First-principles data

compound  system  functional  remark  share of the named motion in the band [%]
hydroxylated MgO(111), with 13.1 bridging OH per nm²  band of the Mg-O stretch of OH bonded to three Mg (2 modes per cell) at the reacting site after the step O-H* + MoO2Cl2 → O-MoO2Cl* + HCl, 0.9 nm² cell  r2SCAN+rVV10  the product may have lower forms; less sure, as it couples to atoms that were held  46